CsNiVF6 (Imma) / r2SCAN / magnetic moment: 0.00 Bohr magnetons per atom
Na3CaBiSe4 (P-43m) / PBEsol (remark: doubtful) / direction-averaged hole mass mh (harmonic mean): 1.232 m_e